DFT results

Gd<sub>4</sub>GeO<sub>8</sub>(100) surface in Pnma, top layer 2 O, then Gd and Ge, from the bulk band edges by HSE06 -> electron affinity χ 1.47 eV
C5H4N2O5Pb in P21/c, (011) surface, ending in HO over CN (out of C2H5ON2), CH5ON (out of C2H5ON2) and C, from the bulk band edges by r2SCAN+rVV10 -> electron affinity χ 3.38 eV
Cu4ZnFeGe2S8 in Amm2, (102) surface, ending in ZnGeS2 over Cu2S2, from the bulk band edges by HSE06 -> electron affinity χ 3.98 eV
Ca<sub>6</sub>MoO<sub>8</sub>(001) surface in I4/mmm, top layer O, then Ca<sub>4</sub>O<sub>2</sub>, from the bulk band edges by r2SCAN+U -> electron affinity χ 1.53 eV
C<sub>4</sub>H<sub>4</sub>CdN<sub>4</sub>O<sub>6</sub>(001) surface in P2<sub>1</sub>/c, top layer H (out of HO), then H (out of HN), N, C, N, CH (out of CHO), C, H, C, C, H, C, CHO, N, O, C, N, HN, HO, O, N, Cd, O, 2 O, O, Cd, N, O, HO, HN, N, C, O, N and CHO, from the bulk band edges by r2SCAN+rVV10 -> electron affinity χ 3.72 eV
K<sub>4</sub>Ti<sub>3</sub>S<sub>14</sub>(11-1) surface in C2/c, top layer K, then S, from the bulk band edges by r2SCAN -> electron affinity χ 2.47 eV
gadolinium vanadate (GdVO<sub>4</sub>) in I4<sub>1</sub>/a, (001) surface, top layer 2 O, then GdV, from the bulk band edges by HSE06 -> electron affinity χ 3.77 eV
InGaAlSb<sub>3</sub>(001) surface in Imm2, top layer half a plane of In, then Sb and Al, from the bulk band edges by HSE06 -> electron affinity χ 3.56 eV
Sn<sub>2</sub>MoO<sub>6</sub>(101) surface in P4<sub>2</sub>/mnm, top layer O, then Sn, O, O and Mo, from the bulk band edges by HSE06 -> electron affinity χ 3.25 eV
Cd<sub>2</sub>ZnTe<sub>3</sub>(101) surface in Cc, top layer Te, then Cd<sub>2</sub>ZnTe, from the bulk band edges by HSE06 -> electron affinity χ 3.92 eV
K<sub>3</sub>Mo<sub>2</sub>Br<sub>9</sub>(10-10) surface in P6<sub>3</sub>/m, top layer half a plane of KBr, then Br, from the bulk band edges by r2SCAN+U+rVV10 -> electron affinity χ 3.06 eV
Ba<sub>3</sub>CaRuO<sub>6</sub>(11-20) surface in R-3c, top layer 2 Ba, then 2 O, from the bulk band edges by HSE06 (remark: The ionisation energy lies outside the usual range, so it may be wrong) -> electron affinity χ 0.70 eV
CaZn<sub>3</sub>(CO<sub>3</sub>)<sub>4</sub>(01-12) surface in R32, top layer O, then O, ZnC, O and O, from the bulk band edges by HSE06 -> electron affinity χ 1.83 eV
Mg<sub>4</sub>MnTe<sub>4</sub>Se(132) surface in I-4, top layer Mg, then Mg<sub>2</sub>MnTe<sub>4</sub>Se, from the bulk band edges by HSE06 -> electron affinity χ 3.09 eV
sodium dichromate (Na<sub>2</sub>Cr<sub>2</sub>O<sub>7</sub>) in P-1, (101) surface, top layer O, then NaO<sub>2</sub>, from the bulk band edges by HSE06 -> electron affinity χ 4.46 eV
Mg<sub>6</sub>HfS<sub>8</sub>(210) surface in Fm-3m, top layer Mg<sub>4</sub>S<sub>4</sub>, then Mg<sub>2</sub>HfS<sub>4</sub>, from the bulk band edges by HSE06 -> electron affinity χ 2.82 eV
14H-SiC in P3m1, (10-11) surface, ending in SiC (out of Si3C3) over Si, C (out of SiC), Si (out of SiC), C, Si2C2 (out of Si3C3), Si, SiC, C, Si, C, SiC2 (out of Si2C2) and Si3C3, from the bulk band edges by HSE06 -> electron affinity χ 3.30 eV; vs experimental value: SiC (6H, P63mc): electron affinity 3.45 eV
SrNi(SeO<sub>4</sub>)<sub>2</sub>(11-212) surface in R-3, top layer O (out of SrNiSe<sub>2</sub>O<sub>6</sub>), then O, SrNiSe<sub>2</sub>O<sub>5</sub> (out of SrNiSe<sub>2</sub>O<sub>6</sub>) and O, from the bulk band edges by r2SCAN+U -> electron affinity χ 4.37 eV
MoO3 in Pc, (10-1) surface, ending in half a plane of O over 2 O and Mo2O, from the bulk band edges by r2SCAN -> electron affinity χ 6.51 eV; vs experimental value: MoO3 (Pnma): electron affinity 6.4 eV
Ge3TeSe2 in P3m1, (10-10) surface, ending in half a plane of GeTe over GeSe, from the bulk band edges by r2SCAN+rVV10 -> electron affinity χ 4.14 eV
Cu<sub>3</sub>PSe<sub>2</sub>S<sub>2</sub>(010) surface in Pmn2<sub>1</sub>, top layer Cu<sub>2</sub>S<sub>2</sub>, then CuPSe, from the bulk band edges by HSE06 -> electron affinity χ 3.85 eV
Ba2VO(PO4)2 in C2/c, (100) surface, ending in O over O and Ba, from the bulk band edges by HSE06 -> electron affinity χ 2.17 eV
gallium niobate (GaNbO<sub>4</sub>) in C2/m, (001) surface, top layer 2 O, then Ga, from the bulk band edges by r2SCAN -> electron affinity χ 3.46 eV
Ti<sub>2</sub>Pt<sub>2</sub>AlSb(101) surface in I-42d, top layer TiSb, then Pt, from the bulk band edges by r2SCAN -> electron affinity χ 3.61 eV